bare (110)-oriented Mo, band of the antisymmetric Mo-C stretch of C bonded to three Mo and O (mixed with the skeletal bend at C bonded to three Mo and O; one mode per cell) at the reacting site after the step CoCp(CO)2 → Co(C5H5)(CO)* + CO*, simulation cell of 1.1 nm² by DFT (PBEsol) (remark: not checked against measurements; the product may have lower forms) => absolute IR intensity A per cell (E-field perpendicular to the surface) 0.1 km/mol
Cs adatom on free-standing 1T-phase PtSe2 monolayer with a single Pt monovacancy by r2SCAN+rVV10 (remark: this method missed its lab check) => transition-state energy relative to the isolated atom, for passage through the sheet -0.56 eV, transition-state energy for passing through the sheet, relative to bulk Cs 0.22 eV, transition-state energy for passing through the sheet, relative to an adatom on the pristine sheet 1.66 eV
amorphous gallium-zinc oxide (1:2 Ga:Zn), O atom (bonded to 1 Ga and 3 Zn at 1.85 to 2.23 Å), melt-quench model no. 4, without defects by LAK on r2SCAN geometries (remark: such values missed their lab check; a learned potential made the glass) => oxygen-17 quadrupolar coupling C_Q -1.75 MHz
sublimation In2(C8H15N2)2(Me)4(s) → In2(C8H15N2)2(Me)4(g) (C8H15N2 has SMILES CC(C)(C)N=C1CCC[N-]1), molecular crystal, space group P21/c, Z = 4 in the primitive cell, hypothetical structure based on the Al analogue by r2SCAN+rVV10//rev-vdW-DF2 (remark: the same calculation in rev-vdW-DF2 missed its lab check on differences between like compounds; the real compound may be bridged, and far less volatile) => E_sub (no ZPE or thermal corrections) 147.8 kJ/mol, enthalpy of sublimation at 298 K, estimated as the static sublimation energy minus 2RT 142.9 kJ/mol
bare (0001)-oriented Ru, loss peak (mostly the symmetric C-H stretch of CH3 bonded to C) in the infrared difference spectrum (after less before, reacting groups only, field normal to the surface, 20 cm-1 line width) of the step Et* + H* → C2H6 (earlier: C2H6 dissociates at a bond to H), simulation cell of 1.0 nm² by r2SCAN+rVV10 (remark: not checked against measurements; the product may have lower forms) => IR intensity loss per cell (equivalent single line of the same peak height) 15 km/mol
homogeneous gas-phase protolytic reaction between Hf(NH2)2I2 and NH3 producing Hf(NH2)3I and HI by ωB97X-D3(BJ) => molar reaction entropy Δ_rS at T = 298 K and p = 1 bar -4.7 J/(mol K), ΔZPVE from reactants to products -12.2 kJ/mol
HfZrO4 in Pc, Ti on Hf's site next to interstitial H, polar orthorhombic phase, Hf and Zr in alternate (001) planes, charge 0, spin 1/2, about C1 symmetry, nucleus: Zr with 7 O at 2.04 to 2.26 Å, 3.33 Å from the atom with the most spin by hybrid DFT (HSE06) (remark: hardly checked against measurements for such a metal; the isotropic part is numerically unsure by about 3 MHz; the isotropic part lacks core polarization) => zirconium-91 principal hyperfine coupling (smallest in magnitude) -4.06 MHz, zirconium-91 principal hyperfine coupling (intermediate in magnitude) -4.52 MHz, zirconium-91 principal hyperfine coupling (largest in magnitude) -4.81 MHz
aqueous cleavage of the Si-C bond of the corner unit Si(OH)-CH2 of the Si4(CH2)6 cage, H-terminated at its other corners (cluster model of SiC), by OH⁻, associative pathway, 3 additional explicit waters, etchant concentration 1 mol/L by LC-ωPBE-D3(BJ)/SMD//B3LYP-D4 (remark: this method missed its lab check; the change with temperature is unreliable) => log10 of the pseudo-first-order Eyring rate constant per bond in s⁻¹ at 80 °C and 1 mol/L etchant -10.0
a 5-atom Ni cluster on TiN(111), with a full layer of NH in the places of the next N by r2SCAN+rVV10 (remark: an idealized termination; this method missed its lab check; reactions weren't searched for, so a lower one may exist) => relative energy of the surface-bond-cleaving geometry versus the lowest-lying intact geometry -1.75 eV
amorphous indium-gallium oxide (1:2 In:Ga), O atom (bonded to 2 In and 1 Ga; 2.89 Å from the defect) at interstitial H (charge -1; as H on metal; nearest metals Ga at 1.7 Å, In at 1.9 Å, Ga at 3.1 Å, Ga at 3.2 Å and In at 3.2 Å) by DFT (r2SCAN) (remark: such values missed their lab check; a learned potential made the glass; usually not the lowest form at this charge; includes a lasting rearrangement of the glass) => oxygen-17 quadrupolar coupling C_Q 3.81 MHz, electric field gradient asymmetry parameter 0.43
amorphous In2O3, reaction In-O + NH3 → In-NH2 + H-O of one molecule with one In-O bond, at one 2.1 Å bond picked for a low transition state, with the attacked In bonded to 5 O, and the leaving O to 4 In at angles of 109°, 122° and 123° to the bond by r2SCAN on r2SCAN+rVV10 geometries (remark: barely checked against measurements; a learned potential made the glass; other bonds change too; probably about 0.2 eV too low, to judge by coupled cluster on molecules; the search is unsure in glasses with a metal; leaves out any barrier to the bond's final parting; includes a lasting rearrangement of the glass) => saddle-point energy (isolated molecule + pristine glass taken as zero) 1.09 eV
HfS2 (P-3m1) with Br on 2.08% of the S sites (6.2×10²⁰ cm⁻³), bulk layered crystal, periodic array of neutral dopants, at the undoped r2SCAN+rVV10 lattice, no spin-orbit coupling by r2SCAN on r2SCAN+rVV10 geometries (remark: not checked against measurements) => shift of the lowest split CBM level upon doping -0.066 eV, unfolding weight of the lowest-energy CBM sublevel 28 %, energy shift on doping of the second-lowest component of the split conduction band minimum -0.009 eV, unfolded spectral weight of the second-lowest component of the split conduction band minimum 63 %, ΔE on doping (3rd-lowest sublevel of the split CB edge) 0.136 eV, spectral weight of the third-lowest CBM-derived level 8 %
wurtzite zinc monoxide, C interstitial (C_{i}), defect charge +1, spin moment 1 μ_B, 1×10²⁰ defects per cm³, phonon-electron scattering not included by HSE06 (partly with r2SCAN force constants) + T-matrix and Boltzmann transport (remark: the same calculation in r2SCAN missed its lab check on dopants that give free carriers; the defect's scattering is probably a little low; leaves out scattering by the defect's spin or reorientation; from a small supercell, whose images affect the defect strongly; rough, as an atom is too loosely held to be harmonic) => lattice thermal conductivity perpendicular to the c axis at 300 K 35.0 W/m·K, lattice contribution to the thermal conductivity in the c direction at 300 K 35.1 W/m·K
w-aluminium nitride, pair made of a Zr atom occupying an Al lattice site and an Y atom occupying an Al lattice site (Zr_{Al}–Y_{Al}), charge +1, atom: Zr with 5 N at 2.03 to 2.76 Å, part of the defect by HSE06 ΔSCF on r2SCAN geometries (remark: such values missed their lab check, which had only other elements) => ΔE_B(Zr 3d) relative to Zr_Al (q = +1) -0.19 eV
amorphous Ga-Zn oxide (Ga:Zn = 1:5), O atom (bonded to 3 Zn; 2.36 Å from the defect) at interstitial H (charge -1; as a hydroxyl; nearest metals Ga at 2.4 Å, Zn at 2.6 Å, Zn at 2.7 Å, Zn at 2.8 Å and Zn at 2.8 Å) by HSE06 on r2SCAN geometries (remark: such values missed their lab check; a learned potential made the glass; metals trap two of the electrons, and in HSE06 such forms are almost never as stable as charge +1; includes a lasting rearrangement of the glass) => oxygen-17 quadrupolar coupling C_Q 4.63 MHz
aqueous Ge–Ge hydrolysis of the germanium model cluster Ge(GeH3)(OH)F–GeH3, associative mechanism, in pure water, 3 extra water molecules treated explicitly by PBE0-D3(BJ)/SMD//B3LYP-D4 (remark: this method missed its lab check; the change with temperature is unreliable; ωB97M-V's barriers for Ge and SiGe are far above those from measured etch rates) => log10 of the per-bond transition state theory rate in s⁻¹ at 80 °C in pure H2O -8.3, log10 of the per-bond transition state theory rate in s⁻¹ at 160 °C in pure H2O -6.0